compound  system  method  remark  result
Al2O3 on In3GaZn2O8 (both amorphous)  O atom (bonded to 2 Ga at 1.89 Å and 1 In at 2.15 Å; 4.5 Å from the defect's centre; 1.1 Å into the amorphous In3GaZn2O8 from the interface) at an O vacancy (charge +2; 1.1 Å into the amorphous In3GaZn2O8 from the interface) in a stack  PBEsol ΔSCF on HSE06 geometries  atoms' shifts narrowly missed their lab check; one small model of the interface; includes a wider rearrangement of the stack  final-state contribution to the O 1s core-level shift relative to the same atom without the defect 0.14 eV
*NH2 → *NH + *H on Mo5Si3(110) (Si-terminated)  -  r²SCAN+rVV10//rev-vdW-DF2  not checked against measurements  energy change of the surface reaction, each species adsorbed on its own -0.23 eV